[DFT (r2SCAN)] Ca2Ir4ZnGe3 in No. 115: cell volume per atom = 17.8 Å³/atom
[DFT (r2SCAN)] Ba8Ga7 in P213: 11 component of the elastic stiffness tensor in Voigt notation = 41.1 GPa, 12 component of the elastic stiffness tensor in Voigt notation = 14.5 GPa, 44 component of the elastic stiffness tensor in Voigt notation = 12.6 GPa